Relaxed structures from a DFT study of these cases:
- N on Si's site with added H near the interface of SiO2 on Si(001) (model 2)
- N on Si's site near the interface of SiO2 on Si(001) (model 2)

They can include metastable forms and reference structures, such as a clean host or a free molecule. Learned potentials proposed many of the starting structures, and made any amorphous part.

A periodic cell (H7NO84Si166), relaxed in r2SCAN:
258
Lattice="12.1738 0 0 0 12.1738 0 0.0833 -0.0539 29.9199" pbc="T T T"
H 12.124 8.203 0.046
Si 9.043 6.93 0.14
Si 7.008 10.751 0.542
O 7.847 7.924 0.632
Si 4.118 5.269 0.659
Si 0.933 0.406 0.832
O 8.61 5.562 0.894
H 3.535 1.239 1.14
Si 10.061 3.001 1.088
O 3.934 6.826 1.054
Si 11.151 7.741 1.052
O 2.053 11.423 1.14
Si 4.92 1.773 1.222
Si 0.026 4.076 1.213
Si 10.902 11.638 1.249
Si 7.329 8.826 1.924
O 3.017 9.101 1.884
Si 6.157 0.06 2.216
Si 8.744 4.593 2.214
Si 1.149 2.328 2.307
Si 4.754 3.773 2.365
Si 12.062 6.061 2.439
Si 3.571 7.652 2.415
Si 10.998 9.637 2.443
Si 2.529 10.561 2.45
Si 9.936 1.144 2.489
Si 6.761 4.263 3.535
Si 5.616 7.987 3.515
Si 7.95 0.643 3.643
Si 9.049 9.164 3.613
Si 4.374 11.486 3.619
Si 2.984 2.996 3.683
Si 1.816 6.658 3.683
Si 10.293 5.443 3.81
Si 0.65 10.199 3.813
Si 11.667 1.795 3.884
Si 6.161 6.11 4.907
Si 3.715 1.15 4.981
Si 7.341 2.461 4.996
Si 9.667 7.327 5.045
Si 4.977 9.701 5.022
Si 8.524 10.967 5.019
Si 2.418 4.827 5.052
Si 0.083 12.081 5.128
Si 10.998 3.641 5.162
Si 1.253 8.408 5.157
Si 4.325 5.45 6.318
Si 1.939 0.526 6.419
Si 5.531 1.797 6.364
Si 9.149 3.003 6.438
Si 7.894 6.672 6.417
Si 11.54 7.854 6.43
Si 3.141 9.059 6.402
Si 6.749 10.324 6.418
Si 10.378 11.502 6.407
Si 0.653 4.242 6.492
Si 4.929 3.626 7.728
Si 9.79 1.153 7.77
Si 1.304 2.361 7.77
Si 8.543 4.841 7.781
Si 12.19 6.061 7.826
Si 3.728 7.243 7.759
Si 7.332 8.495 7.792
Si 10.987 9.687 7.789
Si 2.532 10.879 7.782
Si 6.15 12.146 7.756
Si 7.985 0.523 9.132
Si 11.651 1.723 9.12
Si 3.123 2.987 9.127
Si 6.737 4.204 9.147
Si 1.886 6.675 9.137
Si 0.676 10.275 9.126
Si 4.35 11.508 9.135
Si 10.371 5.424 9.164
Si 5.521 7.871 9.157
Si 9.172 9.072 9.152
Si 11.028 3.555 10.448
Si 3.721 1.136 10.498
Si 7.354 2.331 10.475
Si 2.516 4.832 10.465
Si 6.167 6.055 10.509
Si 9.805 7.273 10.525
Si 1.296 8.49 10.541
Si 4.935 9.702 10.532
Si 8.591 10.885 10.536
Si 0.069 12.067 10.522
Si 9.217 2.893 11.786
Si 0.68 4.202 11.787
Si 4.34 5.433 11.848
Si 1.916 0.467 11.877
Si 5.548 1.701 11.867
Si 7.992 6.68 11.887
Si 11.631 7.88 11.904
Si 3.12 9.116 11.92
Si 6.764 10.293 11.9
Si 10.433 11.435 11.923
Si 1.294 2.353 13.09
Si 8.659 4.755 13.061
Si 9.764 1.091 13.229
Si 4.982 3.572 13.151
Si 0.096 6.017 13.173
Si 3.783 7.275 13.22
Si 7.429 8.529 13.3
Si 6.077 12.051 13.313
Si 11.058 9.649 13.395
Si 2.488 10.867 13.405
Si 11.674 1.722 14.444
Si 3.136 2.9 14.421
Si 6.882 4.168 14.428
Si 10.419 5.364 14.47
Si 1.933 6.652 14.502
Si 7.908 0.5 14.626
Si 5.614 7.859 14.624
Si 9.212 9.114 14.792
Si 4.316 11.393 14.83
Si 0.691 10.227 14.859
Si 2.71 4.797 15.677
Si 11.128 3.541 15.786
Si 6.577 6.047 15.769
Si 7.43 2.427 15.895
Si 9.566 7.029 15.905
Si 12.204 0.07 16.018
Si 3.691 1.222 15.975
Si 1.284 8.22 16.159
Si 8.536 11.002 16.19
Si 4.924 9.444 16.252
O 8.051 6.509 16.442
Si 0.817 4.328 17.004
Si 4.701 5.221 16.95
Si 10.149 0.318 17.218
Si 5.465 2.234 17.195
Si 9.434 2.629 17.157
Si 11.599 7.117 17.255
Si 1.827 0.792 17.376
O 0.139 5.695 17.629
Si 3.33 8.073 17.617
Si 6.722 10.213 17.622
O 5.072 3.776 17.681
N 4.059 6.461 18.032
H 2.199 11.771 18.18
O 5.787 1.282 18.485
Si 1.48 2.799 18.633
O 9.244 3.421 18.611
O 11.316 7.688 18.748
O 10.383 10.118 18.834
Si 5.859 11.924 19.034
O 3.021 8.67 19.097
Si 10.58 11.653 19.321
O 2.869 3.12 19.43
H 3.259 4.004 19.432
O 4.138 5.947 19.408
O 8.826 8.145 19.519
Si 7.295 8.731 19.495
Si 10.351 8.68 19.546
O 6.272 7.457 19.598
O 4.387 11.552 19.623
O 0.249 2.782 19.712
O 12.077 11.862 19.926
Si 8.897 3.239 20.184
O 6.875 11.843 20.297
O 7.99 1.931 20.363
Si 5.179 6.684 20.501
O 9.532 11.961 20.529
Si 2.915 8.555 20.713
O 8.068 4.474 20.826
H 7.105 9.48 20.752
O 2.267 0.303 20.931
Si 8.114 0.444 20.967
O 11.02 8.89 20.998
Si 3.574 11.515 21.018
O 10.224 3.009 21.067
O 1.455 8.015 21.119
Si 11.817 2.826 21.203
Si 0.697 0.093 21.285
O 4.153 7.663 21.295
O 3.067 10.022 21.323
O 5.907 5.693 21.571
O 11.615 6.541 21.786
Si 12.159 8.055 21.793
O 12.221 1.433 21.916
O 0.155 4.029 22.134
Si 7.101 4.704 22.115
O 4.558 11.903 22.232
H 8.019 0.4 22.428
O 0.606 11.098 22.372
O 6.473 3.299 22.653
Si 11.88 5.387 22.87
O 12.209 8.739 23.266
O 7.978 5.258 23.387
Si 12.139 10.32 23.616
Si 4.513 0.081 23.803
O 10.575 5.289 23.792
O 0.939 5.888 23.766
O 10.62 10.852 23.792
O 4.782 1.66 23.884
Si 5.998 2.678 24.084
Si 9.18 4.85 24.43
O 3.052 11.895 24.392
O 9.317 3.244 24.628
O 5.634 11.479 24.655
O 8.123 10.678 24.785
O 7.177 1.877 24.873
O 3.114 5.25 24.939
O 5.454 6.462 24.939
O 5.457 3.889 24.985
O 6.195 8.954 24.957
O 0.847 10.592 24.955
Si 9.634 11.17 25.032
O 9.546 0.612 25.214
Si 1.536 5.455 25.184
Si 8.704 1.982 25.422
Si 4.621 5.171 25.448
Si 6.641 10.451 25.363
Si 2.306 11.025 25.521
O 0.851 4.032 25.61
O 9.007 5.565 25.884
Si 5.923 7.677 25.889
O 3.2 9.739 25.925
O 1.246 6.666 26.221
O 10.246 10.262 26.223
O 2.853 2.537 26.389
Si 1.328 2.951 26.729
O 7.26 7.318 26.724
O 0.394 1.604 26.845
O 2.131 11.845 26.901
O 8.745 2.305 27.006
O 4.752 7.952 26.967
O 6.604 10.566 26.996
H 3.549 2.534 27.054
O 4.608 5.17 27.069
Si 8.166 6.064 27.182
Si 3.636 9.046 27.332
O 11.947 8.531 27.482
O 7.203 4.833 27.638
Si 1.024 7.464 27.612
Si 11.079 9.918 27.556
Si 0.86 0.278 27.688
O 11.981 11.237 27.852
O 5.361 2.92 28.031
O 2.338 8.346 27.994
O 1.212 3.714 28.131
Si 5.682 4.518 28.076
O 5.462 0.318 28.28
O 4.346 10.103 28.348
O 9.074 6.561 28.445
Si 5.777 10.891 28.379
O 9.237 0.19 28.484
Si 8.845 1.765 28.513
O 0.855 6.284 28.734
O 9.959 9.821 28.747
Si 5.826 1.713 29.025
O 1.244 0.771 29.184
O 7.42 1.884 29.26
Si 1.296 4.804 29.298
O 9.861 2.659 29.395
O 5.459 5.122 29.55
Si 9.358 11.129 29.574
O 2.852 4.783 29.794

A periodic cell (H7NO84Si166), relaxed in r2SCAN:
258
Lattice="12.1738 0 0 0 12.1738 0 0.0833 -0.0539 29.9199" pbc="T T T"
H 12.121 8.164 0.074
Si 9.062 6.955 0.229
Si 7.018 10.749 0.543
Si 4.075 5.239 0.637
O 7.84 7.931 0.686
Si 0.917 0.405 0.826
O 8.6 5.577 0.947
H 3.509 1.223 1.123
Si 10.06 3.006 1.133
O 3.803 6.78 1.054
Si 11.156 7.753 1.108
Si 4.892 1.759 1.212
Si 0.02 4.102 1.227
O 2.026 11.418 1.159
Si 10.893 11.638 1.262
Si 7.297 8.846 1.947
O 2.962 9.087 1.9
Si 6.134 0.054 2.21
Si 8.717 4.586 2.244
Si 1.117 2.33 2.307
Si 4.714 3.758 2.356
Si 3.514 7.632 2.413
Si 9.908 1.135 2.503
Si 12.037 6.061 2.481
Si 10.977 9.653 2.474
Si 2.497 10.555 2.463
Si 6.714 4.256 3.533
Si 5.569 7.98 3.501
Si 7.911 0.646 3.645
Si 9.016 9.176 3.628
Si 4.346 11.483 3.616
Si 2.946 2.991 3.679
Si 1.779 6.658 3.717
Si 10.256 5.439 3.835
Si 0.62 10.21 3.838
Si 11.637 1.793 3.888
Si 6.104 6.105 4.895
Si 3.662 1.145 4.978
Si 7.283 2.46 4.996
Si 9.615 7.331 5.047
Si 4.923 9.691 5.013
Si 8.473 10.977 5.026
Si 2.371 4.815 5.056
Si 0.035 12.089 5.143
Si 10.946 3.629 5.17
Si 1.202 8.413 5.172
Si 4.273 5.447 6.31
Si 1.885 0.535 6.426
Si 5.47 1.798 6.359
Si 9.084 3.005 6.438
Si 7.833 6.673 6.403
Si 11.481 7.853 6.427
Si 3.092 9.063 6.401
Si 6.691 10.324 6.412
Si 10.32 11.511 6.409
Si 0.596 4.238 6.487
Si 4.86 3.627 7.722
Si 3.656 7.236 7.742
Si 6.073 12.146 7.748
Si 9.713 1.16 7.772
Si 1.231 2.371 7.777
Si 8.472 4.849 7.774
Si 12.115 6.055 7.813
Si 7.261 8.492 7.777
Si 10.919 9.688 7.775
Si 2.469 10.883 7.774
Si 7.902 0.524 9.124
Si 11.563 1.74 9.117
Si 3.052 2.996 9.121
Si 6.663 4.214 9.135
Si 1.81 6.661 9.109
Si 5.443 7.866 9.131
Si 9.103 9.063 9.127
Si 0.61 10.267 9.096
Si 4.277 11.514 9.132
Si 10.294 5.434 9.159
Si 3.642 1.151 10.49
Si 7.271 2.349 10.466
Si 10.929 3.579 10.463
Si 2.426 4.836 10.46
Si 6.068 6.063 10.496
Si 9.72 7.281 10.523
Si 1.201 8.467 10.501
Si 4.835 9.684 10.506
Si 8.497 10.87 10.501
Si 12.164 12.068 10.47
Si 1.819 0.466 11.828
Si 9.111 2.91 11.803
Si 0.593 4.207 11.787
Si 4.246 5.439 11.841
Si 10.353 11.432 11.841
Si 5.475 1.719 11.853
Si 7.885 6.696 11.863
Si 11.551 7.888 11.892
Si 3.01 9.073 11.873
Si 6.667 10.26 11.854
Si 1.204 2.342 13.068
Si 8.503 4.803 13.087
Si 9.718 1.077 13.167
Si 4.88 3.597 13.163
Si 12.171 6.027 13.176
Si 3.673 7.262 13.237
Si 6.015 12.039 13.238
Si 7.307 8.519 13.309
Si 10.96 9.694 13.341
Si 2.359 10.834 13.304
Si 11.587 1.731 14.434
Si 3.041 2.866 14.398
Si 10.292 5.392 14.445
Si 7.889 0.43 14.512
Si 6.749 4.163 14.479
Si 1.817 6.658 14.531
Si 5.479 7.861 14.649
Si 4.222 11.31 14.64
Si 9.124 9.143 14.729
Si 0.564 10.329 14.814
Si 10.86 3.517 15.729
Si 2.407 4.707 15.67
Si 3.606 1.05 15.807
Si 7.379 2.321 15.77
Si 9.457 7.09 15.867
Si 6.437 6.078 15.996
Si 12.171 0.175 16.083
Si 1.069 8.336 16.06
Si 4.806 9.55 16.192
Si 8.5 11.009 16.157
O 7.963 6.575 16.413
Si 0.466 4.331 16.927
Si 5.478 1.798 16.976
Si 9.253 2.589 17.141
N 5.38 5.625 17.152
Si 11.426 7.219 17.235
Si 10.09 0.307 17.279
Si 4.053 4.595 17.326
Si 1.873 0.99 17.386
O 4.884 3.211 17.396
O 12.122 5.78 17.492
Si 2.971 8.564 17.507
Si 6.695 10.171 17.518
O 3.539 7.126 18.068
H 2.209 12.031 18.28
O 5.873 1.061 18.364
Si 1.692 3.221 18.519
O 8.973 3.48 18.498
O 3.01 4.213 18.589
O 11.143 7.699 18.752
O 2.528 9.34 18.882
O 10.235 10.088 18.933
Si 5.977 11.777 19.052
O 5.908 7.589 19.192
Si 7.089 8.659 19.349
Si 4.502 6.838 19.439
O 8.606 8.05 19.362
Si 10.587 11.606 19.385
Si 10.104 8.613 19.57
H 4.656 5.438 19.749
O 4.535 11.422 19.702
O 12.147 11.793 19.838
O 1.139 3.127 20.037
Si 9.131 3.235 20.113
O 7.074 11.825 20.236
O 10.712 2.889 20.279
O 8.247 1.93 20.429
Si 2.552 8.777 20.432
O 3.59 7.557 20.581
H 6.894 9.389 20.611
O 9.685 11.95 20.687
O 1.058 8.373 20.847
O 2.369 0.234 20.859
Si 8.24 0.443 21.022
Si 12.103 2.883 21.085
O 8.676 4.4 21.099
O 10.599 8.697 21.097
Si 3.658 11.433 21.061
Si 0.789 0.06 21.186
O 3.092 9.96 21.374
O 6.477 5.818 21.709
O 0.179 1.436 21.752
Si 11.944 8.088 21.771
O 11.705 6.505 21.858
Si 7.486 4.764 22.23
O 12.087 3.955 22.263
O 0.641 11.104 22.305
O 4.61 11.849 22.282
H 8.016 0.375 22.466
O 6.845 3.281 22.688
Si 11.986 5.387 22.974
O 12.13 8.778 23.227
O 8.313 5.176 23.62
Si 12.204 10.358 23.584
O 1.203 5.77 23.685
Si 4.641 0.113 23.834
O 5.037 1.662 23.833
O 10.723 10.955 23.822
Si 6.265 2.685 24.056
O 10.874 5.413 24.125
O 3.173 12.011 24.468
Si 9.477 4.825 24.654
O 5.719 11.461 24.694
O 9.675 3.215 24.831
O 8.23 10.76 24.809
O 7.417 1.876 24.887
O 5.626 6.455 24.924
O 0.989 10.582 24.874
O 5.654 3.85 24.996
O 3.301 5.191 24.976
O 6.385 8.952 24.976
Si 9.752 11.187 25.086
Si 1.718 5.386 25.152
O 9.735 0.6 25.405
Si 4.83 5.147 25.421
Si 6.761 10.463 25.382
Si 8.901 1.984 25.52
Si 2.417 11.035 25.501
O 1.056 3.956 25.585
Si 6.085 7.662 25.877
O 3.33 9.746 25.862
O 9.239 5.491 26.123
O 1.339 6.594 26.184
O 10.335 10.174 26.21
O 2.907 2.386 26.717
O 7.397 7.281 26.745
O 0.463 1.546 26.813
Si 1.381 2.907 26.779
O 4.89 7.958 26.931
O 2.174 11.751 26.929
O 6.709 10.573 27.021
O 8.764 2.312 27.1
H 3.656 2.816 27.14
O 4.788 5.169 27.052
Si 8.301 6.063 27.291
Si 3.744 9.029 27.264
O 12.039 8.496 27.481
Si 1.121 7.429 27.556
Si 11.147 9.868 27.56
Si 0.911 0.233 27.681
O 7.339 4.859 27.815
O 2.444 8.31 27.902
O 12.015 11.207 27.866
O 5.478 2.946 28.076
O 1.047 3.716 28.129
Si 5.795 4.544 28.129
O 5.51 0.319 28.281
O 4.411 10.089 28.314
Si 5.828 10.892 28.363
O 9.272 0.162 28.509
O 9.172 6.63 28.547
Si 8.871 1.735 28.578
O 0.936 6.301 28.73
O 10.014 9.786 28.752
Si 5.87 1.702 29.044
O 1.251 0.753 29.186
Si 1.283 4.797 29.279
O 7.459 1.819 29.361
O 9.892 2.631 29.454
O 5.456 5.152 29.586
Si 9.39 11.086 29.57
O 2.858 4.687 29.725

A periodic cell (H7NO84Si166, net moment 2 μB), relaxed in r2SCAN:
258
Lattice="12.1738 0 0 0 12.1738 0 0.0833 -0.0539 29.9199" pbc="T T T"
H 12.107 8.179 0.062
Si 9.05 6.955 0.219
Si 7.015 10.755 0.549
Si 4.09 5.25 0.668
O 7.836 7.943 0.669
Si 0.926 0.412 0.822
O 8.584 5.585 0.945
H 3.523 1.23 1.118
Si 10.052 3.01 1.097
O 3.848 6.8 1.06
Si 11.149 7.754 1.098
O 2.035 11.424 1.148
Si 4.906 1.764 1.221
Si 0.015 4.097 1.222
Si 10.898 11.645 1.255
Si 7.303 8.847 1.948
O 2.975 9.097 1.891
Si 6.139 0.057 2.219
Si 8.721 4.586 2.236
Si 1.123 2.333 2.304
Si 4.725 3.759 2.372
Si 3.528 7.646 2.418
Si 9.912 1.147 2.486
Si 12.041 6.064 2.469
Si 10.98 9.655 2.466
Si 2.503 10.562 2.457
Si 6.728 4.259 3.54
Si 5.579 7.989 3.509
Si 7.925 0.651 3.644
Si 9.023 9.178 3.627
Si 4.348 11.488 3.618
Si 2.951 2.994 3.684
Si 1.786 6.664 3.707
Si 10.263 5.442 3.828
Si 0.626 10.213 3.829
Si 11.639 1.8 3.88
Si 6.119 6.112 4.899
Si 3.673 1.15 4.979
Si 7.3 2.463 4.999
Si 9.626 7.333 5.047
Si 4.934 9.701 5.019
Si 8.486 10.979 5.026
Si 2.382 4.824 5.054
Si 0.043 12.092 5.134
Si 10.96 3.637 5.166
Si 1.213 8.418 5.168
Si 4.285 5.456 6.311
Si 1.894 0.539 6.421
Si 5.484 1.802 6.359
Si 9.102 3.012 6.438
Si 7.845 6.68 6.409
Si 11.493 7.86 6.43
Si 3.099 9.071 6.402
Si 6.703 10.336 6.414
Si 10.335 11.515 6.411
Si 0.61 4.247 6.487
Si 4.88 3.633 7.718
Si 3.672 7.247 7.744
Si 9.731 1.165 7.77
Si 1.251 2.374 7.769
Si 8.488 4.852 7.775
Si 12.133 6.064 7.817
Si 7.275 8.503 7.778
Si 10.934 9.695 7.783
Si 2.483 10.891 7.775
Si 6.089 12.155 7.752
Si 7.921 0.538 9.126
Si 11.59 1.746 9.111
Si 3.072 3.001 9.115
Si 6.681 4.215 9.139
Si 1.827 6.677 9.115
Si 5.455 7.883 9.135
Si 9.11 9.08 9.134
Si 0.627 10.28 9.109
Si 4.291 11.525 9.136
Si 10.309 5.441 9.159
Si 10.945 3.573 10.448
Si 2.451 4.841 10.446
Si 3.666 1.163 10.492
Si 7.287 2.347 10.474
Si 6.091 6.072 10.484
Si 9.734 7.29 10.518
Si 1.229 8.484 10.513
Si 4.855 9.703 10.514
Si 8.514 10.891 10.508
Si 12.184 12.083 10.483
Si 1.85 0.486 11.844
Si 9.135 2.923 11.806
Si 0.611 4.22 11.765
Si 4.27 5.444 11.828
Si 5.49 1.728 11.877
Si 7.901 6.7 11.862
Si 11.562 7.91 11.884
Si 3.039 9.094 11.898
Si 6.685 10.289 11.867
Si 10.367 11.461 11.857
Si 1.203 2.366 13.061
Si 8.514 4.792 13.07
Si 12.18 6.033 13.139
Si 9.707 1.088 13.194
Si 4.91 3.611 13.156
Si 3.709 7.261 13.218
Si 7.33 8.534 13.281
Si 10.991 9.717 13.339
Si 2.406 10.87 13.336
Si 6.013 12.045 13.277
Si 11.592 1.755 14.441
Si 3.055 2.901 14.388
Si 10.305 5.415 14.421
Si 6.769 4.204 14.506
Si 1.831 6.66 14.49
Si 7.867 0.468 14.575
Si 5.528 7.842 14.634
Si 9.143 9.169 14.705
Si 4.246 11.329 14.739
Si 0.596 10.356 14.81
Si 2.412 4.724 15.644
Si 10.852 3.545 15.72
Si 3.616 1.135 15.828
Si 7.334 2.367 15.824
Si 9.496 7.124 15.823
Si 6.511 6.095 15.917
Si 1.144 8.352 16.016
Si 12.197 0.2 16.086
Si 4.831 9.449 16.212
Si 8.503 10.995 16.162
O 8.022 6.608 16.405
Si 0.467 4.373 16.921
Si 5.38 2.042 17.069
Si 11.494 7.277 17.135
Si 9.252 2.593 17.153
N 5.485 5.697 17.169
Si 10.099 0.317 17.252
Si 1.878 1.053 17.398
O 4.795 3.465 17.474
Si 3.931 4.976 17.477
O 12.088 5.808 17.485
Si 3.072 8.188 17.472
Si 6.715 10.104 17.548
O 3.309 6.61 17.701
H 2.23 12.091 18.289
O 5.744 1.113 18.365
Si 1.668 3.287 18.541
O 8.987 3.429 18.562
O 11.328 7.911 18.614
O 2.928 4.315 18.705
O 2.924 8.798 18.983
O 10.114 10.171 19.02
Si 5.959 11.802 18.983
Si 7.289 8.614 19.414
Si 10.566 11.681 19.381
O 8.814 7.995 19.455
O 6.239 7.389 19.56
Si 10.281 8.668 19.552
O 4.564 11.352 19.678
H 4.986 5.197 19.848
O 12.136 11.77 19.825
O 0.999 3.138 20.015
O 7.097 11.883 20.136
Si 9.036 3.27 20.18
O 10.582 2.973 20.545
Si 5.373 6.422 20.537
O 8.118 2.026 20.611
Si 2.929 8.391 20.56
H 7.146 9.449 20.627
O 9.696 12.131 20.678
O 2.385 0.038 20.863
Si 8.197 0.474 21.022
O 8.414 4.522 21.011
O 4.019 7.246 20.952
O 1.429 7.982 21
O 10.969 8.743 21.004
Si 3.705 11.273 21.039
Si 0.797 -0.017 21.173
Si 12.072 2.855 21.153
O 3.302 9.746 21.358
O 0.219 1.382 21.733
O 6.31 5.94 21.805
O 11.69 6.431 21.822
Si 12.179 7.969 21.756
Si 7.38 4.8 22.253
O 0.62 11.025 22.288
O 4.629 11.759 22.267
H 7.941 0.271 22.449
O 12.171 3.884 22.377
O 6.628 3.419 22.696
Si 11.966 5.353 22.98
O 0.091 8.68 23.22
O 8.216 5.266 23.574
Si 12.205 10.264 23.566
O 1.134 5.824 23.726
Si 4.617 0.062 23.802
O 4.973 1.631 23.77
O 10.694 10.803 23.79
Si 6.142 2.688 24.063
O 10.781 5.416 24.06
O 3.147 11.963 24.426
Si 9.395 4.852 24.615
O 9.554 3.238 24.728
O 5.705 11.465 24.702
O 7.35 1.895 24.813
O 8.2 10.699 24.798
O 5.588 6.415 24.948
O 0.951 10.566 24.873
O 5.535 3.813 25.041
O 3.236 5.225 24.993
O 6.318 8.93 24.975
Si 9.724 11.149 25.034
O 9.681 0.592 25.236
Si 1.654 5.421 25.186
Si 8.848 1.968 25.436
Si 6.728 10.437 25.384
Si 4.748 5.136 25.475
Si 2.381 11.026 25.49
O 0.97 3.997 25.602
Si 6.025 7.647 25.894
O 3.289 9.742 25.881
O 9.154 5.502 26.078
O 1.298 6.631 26.209
O 10.311 10.223 26.223
O 2.904 2.479 26.556
O 0.441 1.575 26.824
Si 1.367 2.93 26.763
O 7.339 7.279 26.761
O 4.823 7.94 26.934
O 2.153 11.79 26.895
O 8.773 2.269 27.022
O 6.684 10.55 27.019
O 4.726 5.178 27.095
H 3.614 2.666 27.181
Si 8.244 6.053 27.29
Si 3.704 9.035 27.287
O 12.002 8.513 27.49
Si 1.083 7.449 27.592
Si 11.124 9.893 27.568
Si 0.897 0.252 27.678
O 7.289 4.828 27.775
O 2.402 8.335 27.941
O 12.01 11.221 27.866
O 5.409 2.931 28.075
O 1.123 3.714 28.14
Si 5.751 4.524 28.144
O 5.497 0.311 28.273
O 4.397 10.086 28.322
Si 5.819 10.884 28.375
O 9.263 0.168 28.492
Si 8.868 1.741 28.529
O 9.134 6.603 28.533
O 0.912 6.299 28.741
O 9.993 9.801 28.754
Si 5.854 1.695 29.04
O 1.265 0.762 29.177
O 7.448 1.85 29.29
Si 1.294 4.801 29.298
O 9.876 2.651 29.406
O 5.467 5.134 29.605
Si 9.378 11.105 29.576
O 2.863 4.721 29.758
